titanium tin oxide (Ti3SnO8) in P2 (at T = 300 K) was studied in r2SCAN, where its 100 × F_cubic/F_harmonic at classical thermal displacements equals 14, its four-phonon percentage of the total scattering rate of heat-carrying phonons equals 5 and its percentage of lattice thermal conductivity from wave-like tunnelling equals 8. Within r2SCAN, lacroixite (NaAl(PO4)F) (at T = 300 K) is found to have a 100 × F_cubic/F_harmonic at classical thermal displacements of 13, a four-phonon percentage of the total scattering rate of heat-carrying phonons of 13 and a percentage of lattice thermal conductivity from wave-like tunnelling of 10.